First-principles data

We ran DFT (PBE) on CdZn3Se4 (Cm, monoclinic) and found that its lattice parameter along the a axis is 7.143 Å, its lattice parameter b is 4.128 Å, its length of lattice vector c is 13.62 Å, its crystal density is 5.166 g/cc, its mean NN distance is 2.505 Å and its mean nearest-neighbour (NN) distance of cadmium for a coordination number of 4 is 2.635 Å. When InGa2AlS6 (Cm, monoclinic) is calculated with PBE+D3(BJ), the lattice parameter along the a axis is 15.95 Å, the lattice parameter b is 3.692 Å, the length of lattice vector c is 7.084 Å, the crystal density is 3.864 g/cc, the mean NN distance is 2.327 Å and the lattice parameter β (conventional cell) is 102.7 degrees. When Zn8S7Se (P3m1, trigonal) is calculated with DFT (PBE), the lattice parameter along the a axis is 3.877 Å and the length of lattice vector c is 25.36 Å. We ran DFT (PBE) on gallium on the silicon site in orthorhombic palladium monosilicide (Ga doping level: 12.5%) and found that its lattice parameter along the a axis is 5.684 Å, its lattice parameter b is 3.404 Å, its length of lattice vector c is 6.265 Å, its mean dopant-site bond length (CN = 8) is 2.650 Å and its change in cell volume per atom is 0.714 %. We ran DFT (PBE) on lithium on the magnesium site in KMgAs (Pmmn, orthorhombic) (at a (100) biaxial strain of -3% (ordered structure's axes), site fraction 1/8) and found that its lattice parameter along the a axis is 4.440 Å, its lattice parameter b is 4.620 Å, its length of lattice vector c is 7.632 Å, its mean dopant-site bond length (CN = 4) is 2.738 Å and its change in cell volume per atom is -0.133 %. We ran r2SCAN meta-GGA on Hg3ZnS2Se2 (Pmm2, orthorhombic) and found that its lattice parameter along the a axis is 4.147 Å, its lattice parameter b is 8.412 Å, its length of lattice vector c is 5.961 Å, its crystal density is 7.101 g/cc, its mean NN distance is 2.497 Å and its mean nearest-neighbour (NN) distance of mercury for a coordination number of 4 is 2.618 Å. When zirconium on the hafnium site (site 5 of 5) in Hf7TiC4N4 (Pmm2, orthorhombic) (1 in every 14 substituted) is calculated with DFT (PBE), the lattice parameter along the a axis is 3.238 Å, the lattice parameter b is 9.083 Å, the length of lattice vector c is 6.484 Å, the mean dopant-site bond length (CN = 6) is 2.296 Å and the change in cell volume per atom is 0.258 %. We ran DFT (PBEsol) on In2Ga3AlAs6 (Pm, monoclinic) and found that its lattice parameter along the a axis is 7.136 Å, its lattice parameter b is 4.112 Å and its length of lattice vector c is 10.05 Å. When zinc on the gallium site in CuAu-I-type Ga2SbAs (1 in every 16 substituted) is calculated with DFT (PBE), the lattice parameter along the a axis is 4.222 Å, the length of lattice vector c is 5.989 Å, the mean dopant-site bond length (CN = 4) is 2.561 Å and the change in cell volume per atom is -0.426 %. When LiBiCl2Br2 (Cmmm, orthorhombic) is calculated with PBE+D3(BJ), the lattice parameter along the a axis is 8.548 Å, the lattice parameter b is 9.870 Å, the length of lattice vector c is 4.025 Å, the crystal density is 4.368 g/cc, the mean NN distance is 2.685 Å and the average interlayer spacing is 4.935 Å. When tellurium on the iodine site in indium monoiodide (Cmcm, orthorhombic) (1 in every 12 substituted) is calculated with rev-vdW-DF2, the lattice parameter along the a axis is 4.855 Å, the lattice parameter b is 12.77 Å, the length of lattice vector c is 4.618 Å, the mean dopant-site bond length (CN = 5) is 3.158 Å and the change in cell volume per atom is -3.369 %. We ran DFT (PBE) on monostrontium ruthenate (I4/mcm, tetragonal) and found that its lattice parameter along the a axis is 5.559 Å, its length of lattice vector c is 8.046 Å, its crystal density is 6.322 g/cc, its mean NN distance is 2.116 Å and its mean nearest-neighbour (NN) distance of ruthenium for a coordination number of 6 is 2.004 Å. When SrRuO3 (orthorhombic perovskite, Pnma) is measured, the density is 6518 kg/m³, or 6.518 g/cm³.